First-principles data

[DFT-PBEsol] In2Al in I4/mcm: heat of formation = 0.1 eV per atom